## tetragonal Mn2Rb3Cl2F5 (space group I4/mmm)
r²SCAN+U shifted to the HSE06 gap results
long-wavelength refractive index: 1.57
optical permittivity ε_opt: 2.46
refractive index at 589 nm: 1.58
long-wavelength birefringence: 0.024
optical birefringence at 589 nm: 0.026
V_d: 62

## CsLi2Cl3 (space group Pbcn)
r²SCAN+rVV10 shifted to the HSE06 gap results
long-wavelength refractive index: 1.62
optical permittivity ε_opt: 2.63
refractive index at 589 nm: 1.64
long-wavelength birefringence: 0.004
optical birefringence at 589 nm: 0.004
V_d: 51

## orthorhombic Ba4SeS3 (space group Cmmm)
r²SCAN+rVV10 shifted to the HSE06 gap results
long-wavelength refractive index: 2.13
optical permittivity ε_opt: 4.52
refractive index at 589 nm: 2.23
long-wavelength birefringence: 0.001
optical birefringence at 589 nm: 0.001
V_d: 13

## triclinic FeGeF6 (space group P-1)
r²SCAN+U shifted to the HSE06 gap results
long-wavelength refractive index: 1.48
optical permittivity ε_opt: 2.19
refractive index at 589 nm: 1.49
long-wavelength birefringence: 0.006
optical birefringence at 589 nm: 0.006
V_d: 71

## monoclinic C6H4BrCu2N5 (space group Cc)
r²SCAN+rVV10 shifted to the HSE06 gap results
long-wavelength refractive index: 2.06
optical permittivity ε_opt: 4.23
refractive index at 589 nm: 2.20
long-wavelength birefringence: 0.464
optical birefringence at 589 nm: 0.620
direct absorption onset at α = 1 μm⁻¹: 2.57 eV

## LiCuRhF6 (space group C2/c)
r²SCAN shifted to the HSE06 gap results
long-wavelength refractive index: 1.76
optical permittivity ε_opt: 3.09
refractive index at 589 nm: 1.82
long-wavelength birefringence: 0.083
optical birefringence at 589 nm: 0.116
V_d: 14

## orthorhombic In4BaSe7 (space group Pmn21)
r²SCAN+rVV10 shifted to the HSE06 gap results
long-wavelength refractive index: 2.58
optical permittivity ε_opt: 6.68
refractive index at 589 nm: 2.91
long-wavelength birefringence: 0.193
optical birefringence at 589 nm: 0.288
direct absorption onset at α = 1 μm⁻¹: 2.24 eV

## hexagonal CaS (calcium monosulfide) (space group P63/mmc)
r²SCAN shifted to the HSE06 gap results
long-wavelength refractive index: 2.11
optical permittivity ε_opt: 4.44
refractive index at 589 nm: 2.18
long-wavelength birefringence: 0.034
optical birefringence at 589 nm: 0.034
V_d: 21

## monoclinic In2FeNa3O6 (space group C2/m)
r²SCAN+U shifted to the HSE06 gap results
long-wavelength refractive index: 1.90
optical permittivity ε_opt: 3.62
refractive index at 589 nm: 1.95
long-wavelength birefringence: 0.111
optical birefringence at 589 nm: 0.127
V_d: 23

## FrNa5P2 (space group Immm)
r²SCAN+rVV10 shifted to the HSE06 gap results
long-wavelength refractive index: 2.67
optical permittivity ε_opt: 7.15
refractive index at 589 nm: 2.91
long-wavelength birefringence: 0.156
optical birefringence at 589 nm: 0.641
direct absorption onset at α = 1 μm⁻¹: 0.61 eV

## zinc-blende GeSi
r²SCAN shifted to the HSE06 gap results
long-wavelength refractive index: 3.46
optical permittivity ε_opt: 12.0
refractive index at 589 nm: 4.00
direct absorption onset at α = 1 μm⁻¹: 2.62 eV
calculated blueshift of the absorption onset from the bandgap: 1.53 eV
direct absorption onset at α = 10 μm⁻¹: 2.87 eV

## BaFe4O7 (space group P63/m)
r²SCAN+U shifted to the HSE06 gap results
long-wavelength refractive index: 2.09
optical permittivity ε_opt: 4.38
refractive index at 589 nm: 2.18
long-wavelength birefringence: 0.033
optical birefringence at 589 nm: 0.047
V_d: 16

## monoclinic NaNb2O8As (space group P21/c)
r²SCAN shifted to the HSE06 gap results
long-wavelength refractive index: 1.98
optical permittivity ε_opt: 3.93
refractive index at 589 nm: 2.03
long-wavelength birefringence: 0.060
optical birefringence at 589 nm: 0.068
V_d: 28

## monoclinic Hg2Sb3Br (space group C2/c)
r²SCAN+rVV10 shifted to the HSE06 gap results
long-wavelength refractive index: 3.58
optical permittivity ε_opt: 12.8
refractive index at 589 nm: 4.76
long-wavelength birefringence: 0.271
optical birefringence at 589 nm: 0.578
direct absorption onset at α = 1 μm⁻¹: 1.53 eV

## monoclinic BiEr2K3Te6 (space group C2/m)
r²SCAN+rVV10 shifted to the HSE06 gap results
long-wavelength refractive index: 2.70
optical permittivity ε_opt: 7.27
refractive index at 589 nm: 3.05
long-wavelength birefringence: 0.225
optical birefringence at 589 nm: 0.378
V_d: 5.3

## tetragonal ZnSr2O2Cl2 (space group I4/mmm)
r²SCAN shifted to the HSE06 gap results
long-wavelength refractive index: 1.85
optical permittivity ε_opt: 3.41
refractive index at 589 nm: 1.88
long-wavelength birefringence: 0.015
optical birefringence at 589 nm: 0.015
V_d: 43

## triclinic Al2ZnTe3Se (space group P1)
r²SCAN+rVV10 shifted to the HSE06 gap results
long-wavelength refractive index: 2.65
optical permittivity ε_opt: 7.02
refractive index at 589 nm: 2.87
long-wavelength birefringence: 0.031
optical birefringence at 589 nm: 0.057
direct absorption onset at α = 1 μm⁻¹: 2.67 eV

## rhombohedral WScSr2O6 (space group R-3)
r²SCAN+U shifted to the HSE06 gap results
long-wavelength refractive index: 2.29
optical permittivity ε_opt: 5.23
refractive index at 589 nm: 1.94
long-wavelength birefringence: 0.051
optical birefringence at 589 nm: 0.187
direct absorption onset at α = 1 μm⁻¹: 1.37 eV

## triclinic InCuI2Br2 (space group P1)
r²SCAN+rVV10 shifted to the HSE06 gap results
long-wavelength refractive index: 2.10
optical permittivity ε_opt: 4.41
refractive index at 589 nm: 2.23
long-wavelength birefringence: 0.086
optical birefringence at 589 nm: 0.119
direct absorption onset at α = 1 μm⁻¹: 2.55 eV

## monoclinic CaSe2O6 (space group P21/c)
r²SCAN shifted to the HSE06 gap results
long-wavelength refractive index: 1.71
optical permittivity ε_opt: 2.92
refractive index at 589 nm: 1.74
long-wavelength birefringence: 0.089
optical birefringence at 589 nm: 0.099
V_d: 36

## monoclinic V3Bi2K3O12 (space group C2/c)
r²SCAN shifted to the HSE06 gap results
long-wavelength refractive index: 2.00
optical permittivity ε_opt: 4.01
refractive index at 589 nm: 2.06
long-wavelength birefringence: 0.037
optical birefringence at 589 nm: 0.041
V_d: 22

## monoclinic PaMn2Na3Te6 (space group C2/m)
r²SCAN+rVV10 shifted to the HSE06 gap results
long-wavelength refractive index: 2.80
optical permittivity ε_opt: 7.85
refractive index at 589 nm: 4.01
long-wavelength birefringence: 0.329
optical birefringence at 589 nm: 1.534
direct absorption onset at α = 1 μm⁻¹: 1.98 eV

## monoclinic K6OBr2Cl2 (space group C2/m)
r²SCAN+rVV10 shifted to the HSE06 gap results
long-wavelength refractive index: 1.55
optical permittivity ε_opt: 2.41
refractive index at 589 nm: 1.58
long-wavelength birefringence: 0.009
optical birefringence at 589 nm: 0.017
V_d: 20

## trigonal HgNaRbF6 (space group P312)
r²SCAN shifted to the HSE06 gap results
long-wavelength refractive index: 1.63
optical permittivity ε_opt: 2.66
refractive index at 589 nm: 1.72
long-wavelength birefringence: 0.036
optical birefringence at 589 nm: 0.048
V_d: 8.6